Computed values

We ran r²SCAN+rVV10 on Cs$_2$F$_2$I$_4$Nb in No. 139 and found that its electron mass (in the ab plane) is 24 m_e and its electron mass (along c) is 16 m_e.
We ran r2SCAN meta-GGA on HfRhIrZn intermetallic in No. 216 and found that its mean Bader charge (Hf) is 1.80 e, its mean Bader charge (Rh) is -0.80 e, its mean Bader charge (Ir) is -1.38 e and its mean Bader charge (Zn) is 0.39 e.
We ran r2SCAN meta-GGA on Y3Mn2Fe7 in R-3m and found that its magnetisation is 1.29 T and its spin polarisation at Fermi level is -40 %.
We ran r²SCAN+rVV10 on CsPS$_5$V in No. 2 and found that its bulk modulus is 13 GPa.
We ran r2SCAN meta-GGA on Ca2La2Co in P4/mmm and found that its elastic constant (C11) is 53.0 GPa, its elastic constant (C12) is 19.9 GPa, its elastic constant (C13) is 17.5 GPa, its elastic constant (C33) is 52.8 GPa, its elastic constant (C44) is 14.7 GPa and its elastic constant (C66) is 21.6 GPa.
When the calcium platinum ruthenium oxide Ca$_2$PtRuO$_6$ in No. 12 is calculated with r2SCAN meta-GGA, the elastic constant (C11) is 276 GPa, the elastic constant (C12) is 110 GPa, the elastic constant (C13) is 180 GPa, the elastic constant (C22) is 273 GPa, the elastic constant (C23) is 150 GPa and the elastic constant (C33) is 275 GPa.
When Y$_2$PdSn intermetallic in No. 38 is calculated with r2SCAN meta-GGA, the permittivity at 633 nm (ε1) is 0.92 and the permittivity at 633 nm (ε2) is 18.
When As$_2$CaNi$_2$O$_8$ in No. 148 is calculated with r²SCAN+U, the bulk over shear modulus is 2.01, the longitudinal sound speed is 5.41 km/s, the transverse sound speed is 2.96 km/s, the mean sound speed is 3.30 km/s, the Debye temperature is 435 K and the minimum lattice thermal conductivity is 1.2 W/(m K).
We ran r²SCAN + SOC on C8H8Cl2CuNO2 in P-1 and found that its r2SCAN gap with the coupling is 1.57 eV.
We ran r2SCAN meta-GGA on O$_2$S$_3$Sb$_2$Sr$_2$ in No. 12 and found that its bulk modulus is 48 GPa.
We ran r2SCAN meta-GGA on Ag$_7$F$_{12}$Si in No. 148 and found that its density is 5.79 g/cm³.
We ran r²SCAN+rVV10 on C$_{13}$H$_{12}$N$_2$O$_2$ in No. 2 and found that its energy above hull is 296 meV/atom, its cohesive energy is 5.00 eV/atom and its density is 1.44 g/cm³.